Computed values

With r²SCAN, we obtain for an O atom (bonded to 3 In; 2.91 Å from the defect) at interstitial H (charge -1; as H on metal; nearest metals In at 1.8 Å, Ga at 1.9 Å, Ga at 2.5 Å, Ga at 2.8 Å and In at 3.8 Å) in amorphous InGaZnO4 (cooled at 3 K/ps) (remark: not checked against measurements; a learned potential made the glass; usually not the lowest form at this charge; includes a lasting rearrangement of the glass; without the cell's charged background, about 0.2 eV higher per unit of positive charge; with the core hole its sign may differ) an O 1s binding energy shift without final-state effects, relative to the O average in the defect-free film of -0.58 eV and an initial-state O 1s core-level shift (CLS) from the same atom's binding energy in the pristine structure of -0.15 eV.